First-principles data

Crystal  Theory  E_form [eV atom⁻¹]  expt.
C15 LaAl2  r2SCAN  -0.54  formation enthalpy = -150.7 kJ/mol, or -0.5206 eV/atom